First-principles data

Task: estimate the PET-MAD-S 1.6 (machine-learned potential) result for GaNaS2 (space group I-42d) (remark: without LO-TO splitting).
Answer: maximum zone-center phonon frequency (no LO-TO splitting) 371 cm⁻¹

Task: estimate the DFT (PBEsol) result for CdHg2Te4Zn (space group P-4m2) (+1% biaxial strain in the (110) plane) (remark: without LO-TO splitting).
Answer: maximum zone-center phonon frequency (no LO-TO splitting) 172 cm⁻¹

Task: estimate the DFT (r2SCAN) result for CaMgSSe (space group Amm2) (-2.4% uniaxial strain along [010]) (remark: without LO-TO splitting).
Answer: maximum zone-center phonon frequency (no LO-TO splitting) 360 cm⁻¹

Task: estimate the PET-OMat-S (machine-learned potential) result for V6RhGa (space group Pm-3) (remark: without LO-TO splitting).
Answer: maximum zone-center phonon frequency (no LO-TO splitting) 313 cm⁻¹

Task: estimate the DFT (PBEsol) result for C2HfNb3P2 (space group P3m1) (remark: without LO-TO splitting).
Answer: maximum zone-center phonon frequency (no LO-TO splitting) 622 cm⁻¹

Q: What does MACE-MPA-0 (machine-learned potential) give for Au2In5Sr (space group C2/m) (remark: without LO-TO splitting)?
A: The maximum zone-center phonon frequency (no LO-TO splitting) is 144 cm⁻¹.

Task: estimate the DFT (r2SCAN) result for Ag6AsPS8 (space group Pm) (remark: without LO-TO splitting).
Answer: maximum zone-center phonon frequency (no LO-TO splitting) 514 cm⁻¹

Q: What does MACE-MPA-0+D3(BJ) (machine-learned potential) give for AuH4NS4W (space group I-4) (on the lattice of AgH4WNS4) (remark: without LO-TO splitting)?
A: The maximum zone-center phonon frequency (no LO-TO splitting) is 3199 cm⁻¹.